First-principles data

## Sn₂As₂Te₅ (space group P3̄m1), P dopant on a Te site (next to 3 As and 3 Sn), 1 in every 20 substituted
DFT-LDA results
calculated occupied-unoccupied gap: 0.000 eV

## MgAg₂SnTe₄ (space group I4̄2m), Zn dopant on a Mg site, 1 in every 5 substituted
DFT-LDA results
calculated occupied-unoccupied gap: 0.000 eV

## Cd₇HgS₆Te₂ (space group P3m1), neutral vacant S site (site 2 of 6), 48-atom host supercell
HSE06 hybrid DFT results
calculated occupied-unoccupied gap: 0.172 eV

## HfZrS₂Te₂, Sb dopant on a Te site in a sheet, dopant: Sb, 8.33%
r2SCAN meta-GGA results
calculated occupied-unoccupied gap: 0.000 eV